Calculated properties

BaLaMgRuO₆ [I4̄, No. 82] by r²SCAN+rVV10 → calculated density 6.59 g/cc, formation energy ΔE_cp relative to the most competing phases 9 meV per atom, E_coh 5.93 eV atom⁻¹
Lu₂Co₃Ru [R3̄m, No. 166], NSP calculation by r²SCAN → calculated density 11.79 g/cc, E_coh 4.98 eV atom⁻¹, DOS at the Fermi level 1.194 per eV per atom
SrAl₂Se₄ [C2/c, No. 15] by r²SCAN → calculated density 3.89 g/cc, formation energy ΔE_cp relative to the most competing phases 109 meV per atom, E_coh 4.10 eV atom⁻¹
TiCoP [Pnma, No. 62] by r²SCAN → calculated density 6.36 g/cc, formation energy ΔE_cp relative to the most competing phases -153 meV per atom, E_coh 5.40 eV atom⁻¹, DOS at the Fermi level 0.17 per eV per atom
Fe3Pd4Cu [P4/mmm] by r²SCAN → calculated density 10.01 g/cc, formation energy ΔE_cp relative to the most competing phases 16 meV per atom, E_coh 4.41 eV atom⁻¹, DOS at the Fermi level 0.45 per eV per atom
chalcopyrite CdGeAs₂ [I4̄2d, No. 122] by r²SCAN+rVV10 → calculated density 5.58 g/cc, formation energy ΔE_cp relative to the most competing phases -15 meV per atom, E_coh 3.01 eV atom⁻¹; vs expt.: density 5.6 g/cm³ (chalcopyrite, 298 K, crystalline)
Ca3Ru2O7 [Cmc21] by r²SCAN → calculated density 4.97 g/cc, formation energy ΔE_cp relative to the most competing phases 8 meV per atom, E_coh 5.49 eV atom⁻¹, DOS at the Fermi level 0.30 per eV per atom
hexagonal K₃Sb by r²SCAN → calculated density 2.31 g/cc, formation energy ΔE_cp relative to the most competing phases -72 meV per atom, E_coh 1.83 eV atom⁻¹; vs expt.: density 2.35 g/cm³ (hexagonal, calculated from crystal structure)